Computed values

Crystal & Space group & System & Theory & Remark & Result \\
\hline
bixbyite Y$_2$O$_3$(111) hydroxylated to 3.1 bridging OH groups per nm² & - & band of the antisymmetric C-H stretch of CH3 bonded to Si (6 modes per cell) at the reacting site after the step O-H* + SiMe3(NMe2) → O-SiMe3* + HNMe2, 1.9 nm² cell & rev-vdW-DF2 & such values missed their lab check in r2SCAN+rVV10; the product may have lower forms & intensity-weighted mean harmonic frequency 2985 1/cm \\
α-cristobalite SiO$_2$(101) surface with 4.9 single silanol groups per nm² & - & band of the Mo-O stretch of O bonded to Mo (one mode per cell) at the reacting site before the step O-MoOCl3* + H2O → O-MoOCl2(OH)* + HCl (earlier: MoOCl4 binds at O-H and loses Cl as HCl), 1.6 nm² cell & r²SCAN+rVV10 & such values missed their lab check in r2SCAN+rVV10 & harmonic normal-mode frequency 1057 1/cm; harmonic frequency with H replaced by D 1057 1/cm \\
zinc-blende SiGe & F$\bar{4}$3m, #216 & Sb incorporated on the Si sublattice neighboring B incorporated on the Ge sublattice, an ordered alloy, charge 0, C3v symmetry, local vibrational mode: the 3rd highest of 3, 2-fold degenerate, in a phonon gap & r2SCAN & its lab check passed, but had no case like this & mode frequency (harmonic) 287 1/cm; vibrational wavenumber in the harmonic approximation using a cell with 64 sites and a single k point 288 1/cm; harmonic LVM frequency for ¹⁰B instead of ¹¹B at the defect B site 289 1/cm \\
bare Mo(110) & - & band of the Si-C stretch of CH3 bonded to Si (one mode per cell) at the reacting site after the step SiMe3(NMe2) → SiMe3* + NMe2*, 1.1 nm² cell & rev-vdW-DF2 & such values missed their lab check in r2SCAN+rVV10; the product may have lower forms & harmonic normal-mode frequency 639 1/cm \\
hafnon (hafnium orthosilicate) & - & O vacancy neighboring N incorporated on the O sublattice, charge +3, C1 symmetry, local vibrational mode: the highest of 2, an asymmetric O-N-Si stretch, in a phonon gap & PBEsol at r²SCAN's lattice & its lab check passed, but had no case like this & mode frequency (harmonic) 777 1/cm \\
OH-terminated amorphous InGaZnO$_4$ (6.9 OH nm⁻²) & - & band of the Mo-O stretch of O bonded to Ga and Mo (the higher in wavenumber of 2 such; one mode per cell) at the reacting site after the step O-MoO2Cl* + H2O → O-MoO2(OH)* + HCl (earlier: MoO2Cl2 binds at O-H and loses Cl as HCl), 1.2 nm² cell & rev-vdW-DF2 & such values missed their lab check in r2SCAN+rVV10; one small patch, and a learned potential made the glass; the product may have lower forms & harmonic normal-mode frequency 897 1/cm \\
bare monoclinic HfO2(-111) & - & band of the symmetric C-H stretch of CH3 bonded to Si (the lower in wavenumber of 2 such; one mode per cell) at the reacting site after the step SiMe3Cl → SiMe3* + Cl*, 1.3 nm² cell & r²SCAN+rVV10 & such values missed their lab check in r2SCAN+rVV10; the product may have lower forms & harmonic normal-mode frequency 2960 1/cm; Morse estimate of the anharmonic vibrational wave number 2833 1/cm; harmonic frequency with H replaced by D 2136 1/cm \\
β-Si$_3$N$_4$(0001) with 6.0 NH$_2$/nm² and 6.0 NH/nm² & - & band of the N-H stretch of hydrogen-bonded NH2 bonded to Si (one mode per cell) at the reacting site after the step N-HfCl2(NH2)* + NH3 → N-HfCl(NH2)2* + HCl (earlier: HfCl4 binds at N-H and loses Cl as HCl, then NH3 replaces the grafted group's Cl with NH2, releasing HCl), 1.5 nm² cell & r²SCAN+rVV10 & such values missed their lab check in r2SCAN+rVV10; the product may have lower forms & harmonic normal-mode frequency 3282 1/cm; harmonic frequency with H replaced by D 2391 1/cm \\
hydroxylated alpha-Al$_2$O$_3$ (0001) carrying 15.3 × 10¹⁴ bridging OH/cm² & - & band of the O-H stretch of OH bonded to two Al (the lower in wavenumber of 2 such; one mode per cell) at the reacting site before the step O-H* + SiPh(OMe)3 → O-SiPh(OMe)2* + MeOH, 1.4 nm² cell & r²SCAN+rVV10 & such values missed their lab check in r2SCAN+rVV10 & harmonic normal-mode frequency 3806 1/cm; Morse estimate of the anharmonic vibrational wave number 3619 1/cm; harmonic frequency with H replaced by D 2769 1/cm \\
bare Ru(0001) & - & loss peak (mostly the wag of CH2 bonded to C and three Ru) in the infrared difference spectrum (after less before, reacting groups only, field normal to the surface, 20 cm-1 line width) of the step Et* + H* → C2H6 (earlier: C2H6 dissociates at a bond to H), 1.0 nm² cell & r²SCAN+rVV10 & such values missed their lab check in r2SCAN+rVV10; the product may have lower forms & harmonic normal-mode frequency 1427 1/cm \\
2H-MoS2 & P63/mmc & C on S's site next to N on S's site, 2H polytype, at the measured lattice, charge -1, C3v symmetry, local vibrational mode: the 3rd highest of 4, 2-fold degenerate & PBEsol & - & mode frequency (harmonic) 639 1/cm \\
rock-salt magnesia & - & Li incorporated on the Mg sublattice neighboring B incorporated on the Mg sublattice, charge 0, Cs symmetry, local vibrational mode: the 3rd highest of 4, mostly of atoms other than the defect's B and Li & PBEsol at r²SCAN's lattice & its lab check passed, but had no case like this & mode frequency (harmonic) 833 1/cm \\
pristine Al(111) & - & band of the symmetric Si-C stretch of CH3 bonded to Si (one mode per cell) at the reacting site before the step SiMe3* → SiMe2* + Me* (earlier: SiMe3(NMe2) dissociates at its bond to NMe2), 1.1 nm² cell & rev-vdW-DF2 & such values missed their lab check in r2SCAN+rVV10 & harmonic normal-mode frequency 596 1/cm \\
tetragonal stannous oxide & - & H interstitial defect neighboring an O vacancy, charge +1, Cs but nearly D2d symmetry, local vibrational mode: the 3rd highest of 3 & r2SCAN & its lab check passed, but had no case like this; the H fills the vacancy; less sure, as it changed much in a smaller cell; may lie within the host's longitudinal optical band & mode frequency (harmonic) 549 1/cm \\
diamond-cubic germanium & Fd$\bar{3}$m, #227 & Li interstitial defect neighboring a substitutional Si atom, at the measured lattice, charge +1, C2v symmetry, local vibrational mode: the highest of 6, shared by the defect's Si and Li & r2SCAN & - & mode frequency (harmonic) 389 1/cm; vibrational wavenumber in the harmonic approximation using a cell with 64 sites and a single k point 396 1/cm; harmonic mode frequency ω (defect Li as ⁶Li instead of ⁷Li) 405 1/cm; harmonic wavenumber for ²⁸Si → ³⁰Si isotopic substitution at the Si atom of the defect 384 1/cm \\
gallium antimonide-I & - & Si incorporated on the Sb sublattice, charge -1, Td symmetry, local vibrational mode: the only one, 3-fold degenerate & r2SCAN & - & mode frequency (harmonic) 354 1/cm; vibrational wavenumber in the harmonic approximation using a cell with 64 sites and a single k point 359 1/cm; harmonic wavenumber for ²⁸Si → ³⁰Si isotopic substitution at the Si atom of the defect 345 1/cm \\
pristine W(110) & - & band of the C-H stretch of CH bonded to two C and Ru (5 modes per cell) at the reacting site after the step RuCp2 → Ru(C5H5)* + C5H5*, 1.1 nm² cell & r²SCAN+rVV10 & such values missed their lab check in r2SCAN+rVV10; the product may have lower forms & intensity-weighted mean harmonic frequency 3234 1/cm; Morse estimate of the anharmonic vibrational wave number 3109 1/cm; harmonic frequency with H replaced by D 2405 1/cm \\
sphalerite zinc telluride & - & P incorporated on the Te sublattice neighboring Cl incorporated on the Te sublattice, charge 0, Cs symmetry, local vibrational mode: the 8th highest of 9, mostly of atoms other than the defect's P and Cl, in a phonon gap & r2SCAN & its lab check passed, but had no case like this & mode frequency (harmonic) 147 1/cm \\
w-aluminum nitride & - & N self-interstitial neighboring Y incorporated on the Al sublattice, charge +3, C1 symmetry, local vibrational mode: the 2nd highest of 2 & r2SCAN & the structure may be metastable in r2SCAN & mode frequency (harmonic) 981 1/cm; localised-mode wavenumber in the harmonic approximation for ¹⁵N rather than ¹⁴N on the defect's N site 963 1/cm \\
Si(110) covered with hydrogen except at the reacting site & - & band of the Si-H stretch of SiH bonded to three Si (2 modes per cell) beside the reacting site before the step SiH2Cl2(g) → SiH2Cl* + Cl* (at two bonded surface atoms (bare Si and bare Ge)), 1.3 nm² cell & r²SCAN+rVV10 & - & intensity-weighted mean harmonic frequency 2141 1/cm; Morse estimate of the anharmonic vibrational wave number 2061 1/cm; harmonic frequency with H replaced by D 1540 1/cm \\
alpha-quartz germanium oxide & P3$_1$21, #152 & B incorporated on the Ge sublattice, charge -1, C2 symmetry, local vibrational mode: the 2nd highest of 4, in a phonon gap & PBEsol at r²SCAN's lattice & its lab check passed, but had no case like this & mode frequency (harmonic) 764 1/cm \\
zinc-blende gallium(III) phosphide & - & P self-interstitial, charge 0, Cs symmetry, further mode above the host's phonon bands: the only one, largest on a P with 4 Ga and 1 P as neighbours & r2SCAN & - & mode frequency (harmonic) 421 1/cm \\
GaAs(110) with OH and H coadsorbed one per site on all first-layer Ga and As atoms respectively & - & band of the rock of CH3 bonded to Si (the highest in wavenumber of 3 such; 3 modes per cell) at the reacting site after the step O-H* + SiMe3(NMe2) → O-SiMe3* + HNMe2, 1.4 nm² cell & PBEsol & the product may have lower forms & intensity-weighted mean harmonic frequency 828 1/cm \\
bare Ir(111) & - & band of the symmetric N-C stretch of CH3 bonded to N (4 modes per cell) at the reacting site after the step Ti(NMe2)4 → Ti(NMe2)3* + NMe2*, 1.0 nm² cell & rev-vdW-DF2 & such values missed their lab check in r2SCAN+rVV10; the product may have lower forms & intensity-weighted mean harmonic frequency 927 1/cm \\
fluorinated wurtzite ZnO(10-10), with 11.9 F per nm² & - & band of the antisymmetric Zn-O stretch of O bonded to four Zn (8 modes per cell), 1.3 nm² cell & rev-vdW-DF2 & such values missed their lab check in r2SCAN+rVV10 & intensity-weighted mean harmonic frequency 498 1/cm \\
wurtzite gallium(III) nitride & - & O interstitial defect, charge -2, C3v symmetry, local vibrational mode: the 2nd highest of 3 found about its light atoms, in a phonon gap & PBEsol at r²SCAN's lattice & its lab check passed, but had no case like this & mode frequency (harmonic) 419 1/cm \\
Cu2O & Pn-3m & N on O's site next to interstitial H, charge 0, Cs symmetry, local vibrational mode: the 5th highest of 5, in a phonon gap & r2SCAN & its lab check passed, but had no case like this; the structure may be metastable in r2SCAN & mode frequency (harmonic) 492 1/cm; harmonic LVM frequency ω after D-for-H substitution at the defect 467 1/cm; localised-mode wavenumber in the harmonic approximation for ¹⁵N rather than ¹⁴N on the defect's N site 481 1/cm \\
cubic BAs & F-43m & C on As's site next to interstitial H, charge 0, C3v symmetry, local vibrational mode: the 2nd highest of 9, shared by the defect's H and C, 2-fold degenerate & HSE06 at r²SCAN's lattice & - & vibrational wavenumber in the harmonic approximation using a cell with 64 sites and a single k point 793 1/cm \\
hexagonal-phase La$_2$O$_3$(0001), bare & - & gain peak (mostly the antisymmetric C-H stretch of CH3 bonded to Si; the lower in wavenumber of 2 such) in the infrared difference spectrum (after less before, reacting groups only, field normal to the surface, 20 cm-1 line width) of the step SiMe3(NMe2) → SiMe3* + NMe2*, 1.2 nm² cell & r²SCAN+rVV10 & such values missed their lab check in r2SCAN+rVV10; the product may have lower forms & harmonic normal-mode frequency 3056 1/cm \\